First-principles data

We ran rev-vdW-DF2 on the band of the Si-H stretch of SiH3 bonded to O (the higher in wavenumber of 2 such; 2 modes per cell) at the reacting site after the step O-H* + SiH3(NiPr2) → O-SiH3* + HNiPr2 on amorphous SiO2 with 4.1 OH per nm² (1.5 nm² cell) (remark: such values missed their lab check in r2SCAN+rVV10; one small patch, and a learned potential made the glass; the product may have lower forms) and found that its harmonic wavenumber (intensity-weighted mean) is 2192 cm-1.
When Ti on Si's site next to interstitial H in 4H-SiC (space group P63mc) (4H polytype, charge -1, Cs symmetry, local vibrational mode: the 2nd highest of 3) is calculated with PBEsol at r2SCAN's lattice, the harmonic wavenumber is 1283 cm-1.
When the band of the antisymmetric Ga-N stretch of NH bonded to three Ga (mixed with the skeletal bend at NH bonded to three Ga; one mode per cell) at the reacting site before the step H* + H* → H2(g) (at two bonded surface atoms (Ga-H and N-H)) on otherwise clean GaN(10-10) (1.3 nm² cell) is calculated with r2SCAN+rVV10 (remark: less sure, as it couples to atoms that were held), the harmonic wavenumber is 541 cm-1.
When the band of the rock of SiH2 bonded to Cl and Si (mixed with the motion of the slab's own bonds; one mode per cell) at the reacting site after the step SiH3Cl(g) → SiH2Cl* + H* (at the two atoms of one dimer (bare Si and bare Si)) on clean Si(001)-2×1 (2.4 nm² cell) is calculated with rev-vdW-DF2 (remark: the product may have lower forms), the harmonic wavenumber is 473 cm-1.
We ran HSE06 at r2SCAN's lattice on the Hf_Zr–H_i center in monoclinic zirconium dioxide (space group P2_1/c) (charge -1, C1 symmetry, local vibrational mode: the 2nd highest of 3) and found that its harmonic wavenumber is 1359 cm-1.
We ran PBEsol on the band of the twist of CH2 bonded to C and Si (mixed with the rock of CH3 bonded to C; the higher in wavenumber of 2 such; one mode per cell) at the reacting site after the step N-H* + Si(nPr)Cl3 → N-Si(nPr)Cl2* + HCl on NH2/NH-terminated β-Si3N4(0001) (6.0 NH2 nm⁻², 6.0 NH nm⁻²) (1.5 nm² cell) (remark: such values missed their lab check in r2SCAN+rVV10; the product may have lower forms) and found that its harmonic wavenumber is 1178 cm-1.
We ran r2SCAN+rVV10 on the band of the antisymmetric Hf-F stretch of F bonded to two Hf (mixed with the skeletal bend at Hf bonded to five F and O; one mode per cell) on a-HfO2 (6.7 F/nm²) (1.2 nm² cell) (remark: such values missed their lab check in r2SCAN+rVV10; one small patch, and a learned potential made the glass) and found that its harmonic wavenumber is 390 cm-1.
We ran r2SCAN+rVV10 on the band of the O-H stretch of hydrogen-bonded OH bonded to two Al (the highest in wavenumber of 3 such; one mode per cell) at the reacting site after the step O-H* + MoF6 → O-MoF5* + HF on hydroxylated α-Al2O3(0001) (15.3 bridging OH/nm²) (1.4 nm² cell) (remark: such values missed their lab check in r2SCAN+rVV10; the product may have lower forms) and found that its harmonic wavenumber is 3831 cm-1 and its harmonic wavenumber with D in place of H is 2791 cm-1.
When the band of the Si-O stretch of OH bonded to Si (mixed with the bend of OH bonded to Si; motion of the slab's own bonds; the lower in wavenumber of 2 such; 4 modes per cell) on Si0.5Ge0.5(100), with OH on each dimer's Si and H on its Ge, on alternate sides of the row (1.2 nm² cell) is calculated with rev-vdW-DF2 (remark: one random arrangement of the alloy), the harmonic wavenumber (intensity-weighted mean) is 779 cm-1.